Computed values

With PBEsol+D3(BJ), we obtain for a (110) slab of B2 N1 P1 (space group Pmc21) (7.5 Å thick) (remark: doubtful: it includes the strain energy of another functional's geometry) a surface energy σ of 1.06 J m⁻².
Calculations on a (110) slab of fcc ruthenium monohydride (9.8 Å thick) with DFT-r2SCAN yield a surface energy σ of 2.44 J m⁻².
With vdW-DF2, we obtain for a (100) slab of Au1 Mg1 Zn2 (space group I4/mmm) (10.1 Å thick) (remark: doubtful: it includes the strain energy of another functional's geometry) a surface energy σ of 0.85 J m⁻².
With DFT-r2SCAN, we obtain for a (010) slab of Pb6 S2 Se1 Te3 (space group C2/m) (13.2 Å thick) a surface energy σ of 0.30 J m⁻².
Calculations on a (001) slab of Pd2 Ta1 (space group I4/mmm) (4.2 Å thick) with r2SCAN+SOC yield a surface energy σ of 2.22 J m⁻².
With DFT-PBEsol, we obtain for a (001) slab of Cu6 Ni5 Rh1 (space group P2/m) (6.1 Å thick) a surface energy σ of 2.01 J m⁻².
Calculations on the (110) surface of NbMo2Pt (space group Ama2) (10.2 Å film) with DFT (LDA) (remark: doubtful: it includes the strain energy of another functional's geometry) yield a surface energy σ of 3.04 J m⁻².
With PET-OMAD-S (machine-learned potential), we obtain for a (0001) slab of Al3 Mo2 V2 (space group R-3m) (18.4 Å thick) a surface energy σ of 2.02 J m⁻².
Calculations on a (100) slab of Au3 Zr1 (space group Pmmn) (7.2 Å thick) with HISS+SOC (remark: doubtful: it includes the strain energy of another functional's geometry) yield a surface energy σ of 1.55 J m⁻².
Calculations on a (110) slab of Cu1 Ga1 Pt4 (space group C2/m) (10.8 Å thick) with r2SCAN+SOC yield a surface energy σ of 1.79 J m⁻².
With DFT-HSE06, we obtain for the (010) surface of YScO4 (space group Cm) (7.1 Å film) a surface energy σ of 1.26 J m⁻².
With DFT-PBEsol, we obtain for a (10-11) slab of Al6 Cu7 (space group R-3m) (8.3 Å thick) a surface energy σ of 1.41 J m⁻².
Calculations on a (110) slab of Al3 Mn4 Ta1 (space group P4/mmm) (6.3 Å thick) with DFT-PBEsol yield a surface energy σ of 2.24 J m⁻².
With SevenNet-0 (machine-learned potential), we obtain for a (110) slab of Pd3 Sc2 Y1 (space group P4/mmm) (9.4 Å thick) a surface energy σ of 0.84 J m⁻².
Calculations on a (100) slab of Cu1 Mg4 Rh3 (space group I4/mmm) (6.6 Å thick) with DFT-HSE06 (remark: doubtful: it includes the strain energy of another functional's geometry) yield a surface energy σ of 1.54 J m⁻².
Calculations on a (001) slab of Ba1 S4 Ti1 (space group C2/c) (13.9 Å thick) with DFT-HSE06 yield a surface energy σ of 0.25 J m⁻².
Calculations on the (001) surface of Ta6Cr5Mn (space group Immm) (19.4 Å film) with DFT-HSE06 (remark: doubtful: it includes the strain energy of another functional's geometry) yield a surface energy σ of 3.22 J m⁻².
Calculations on a (101) slab of Ir1 Pt1 Sn4 (space group P4/mmm) (11.1 Å thick) with r2SCAN+rVV10 yield a surface energy σ of 0.89 J m⁻².
With DFT-r2SCAN, we obtain for a (010) slab of Mg6 S1 Se5 (space group C2/m) (5.7 Å thick) a surface energy σ of 0.92 J m⁻².
With rMS-RPBEl, we obtain for a (010) slab of Al2 S1 Se2 (space group Imm2) (11.3 Å thick) (remark: doubtful: it includes the strain energy of another functional's geometry) a surface energy σ of 0.42 J m⁻².
With PET-OMAD-S (machine-learned potential), we obtain for a (11-20) slab of ordered Hg0.25Zn0.75S (space group P3m1) (9.6 Å thick) a surface energy σ of 0.34 J m⁻².
Calculations on the (100) surface of BaIn3Bi (space group I4mm) (7.3 Å film) with DFT-PBEsol (remark: doubtful: the cells may differ in a second way, such as a distortion that only some of them made, so their differences needn't come from the stated change) yield a surface energy σ of 0.45 J m⁻².
Calculations on a (100) slab of La2 Sb2 Y1 (space group P4/mbm) (12.5 Å thick) with PET-OMat-S (machine-learned potential) yield a surface energy σ of 1.02 J m⁻².
Calculations on a (11-20) slab of La1 Lu1 O2 (space group R-3m) (6.7 Å thick) with SevenNet-l3i5 (machine-learned potential) yield a surface energy σ of 0.93 J m⁻².